First-principles data

According to transition-state theory on optB88-vdW//r2SCAN+rVV10, (2,4-dimethylpentadienyl)(ethylcyclopentadienyl)ruthenium adsorbed on a full inhibitor layer of 3-hexyne (bound by hexyne → C6H9* + ½ H2; 2.8 per nm²), less one molecule per cell, on pristine TiN(100) (1.78 nm² supercell) (remark: not checked against measurements; its electronic state is in doubt; with estimated vibrations) has an Arrhenius activation energy Ea,des for desorption of the intact molecule, T = 250 °C of 1.07 eV, a log10 of the first-order rate constant for molecular desorption in s⁻¹ at 150 °C of 6.1, a log10 of the first-order rate constant for molecular desorption in s⁻¹ at 250 °C of 8.6 and a log10 of the first-order rate constant for molecular desorption in s⁻¹ at 350 °C of 10.2.

At the transition-state theory on HSE06-D3(BJ)//r2SCAN+rVV10 level, Mo(CO)6 adsorbed on a full inhibitor layer of pivalic acid (bound by tBuCOOH + OH* → C5H9O2* + H2O; 3.6 per nm²), less one molecule per cell, on amorphous Al2O3 with 7.2×10¹⁴ OH/cm² (1.11 nm² supercell) (remark: not checked against measurements; one patch of a glass that a learned potential made; the slab has a lower form; with estimated vibrations) shows an Arrhenius activation energy Ea,des for desorption of the intact molecule, T = 250 °C of 0.47 eV, a log10 of the first-order rate constant for molecular desorption in s⁻¹ at 150 °C of 10.8, a log10 of the first-order rate constant for molecular desorption in s⁻¹ at 250 °C of 11.9 and a log10 of the first-order rate constant for molecular desorption in s⁻¹ at 350 °C of 12.6.

According to transition-state theory on ωB97M-V//r2SCAN+rVV10, tetrakis(dimethylamido)hafnium adsorbed on a full inhibitor layer of butyltrihydroxysilane (bound by Si(nBu)(OH)3 + H* → SiC4H11O2* + H2O; 2.8 per nm²), less one molecule per cell, on amorphous SiO2 with 4.1×10¹⁴ OH/cm² (1.45 nm² supercell) (remark: not checked against measurements; a better pose may have been missed; one patch of a glass that a learned potential made; the slab has a lower form; with estimated vibrations) has an Arrhenius activation energy Ea,des for desorption of the intact molecule, T = 250 °C of 1.14 eV, a log10 of the first-order rate constant for molecular desorption in s⁻¹ at 150 °C of 8.6, a log10 of the first-order rate constant for molecular desorption in s⁻¹ at 250 °C of 11.3 and a log10 of the first-order rate constant for molecular desorption in s⁻¹ at 350 °C of 13.0.

According to transition-state theory on rev-vdW-DF2//r2SCAN+rVV10, tetraisopropoxohafnium adsorbed on clean Cu(111) (1.48 nm² supercell) (remark: this method missed its lab check on desorption) has an Arrhenius activation energy Ea,des for desorption of the intact molecule, T = 250 °C of 1.36 eV, a log10 of the first-order rate constant for molecular desorption in s⁻¹ at 150 °C of 3.6, a log10 of the first-order rate constant for molecular desorption in s⁻¹ at 250 °C of 6.7, a log10 of the first-order rate constant for molecular desorption in s⁻¹ at 350 °C of 8.8 and a log10 of the first-order rate constant for molecular desorption in s⁻¹ at 450 °C of 10.2.